First-principles data

Ti8V15O52(PO4) in R3 by HSE06 => calculated direct gap Eg^dir 3.46 eV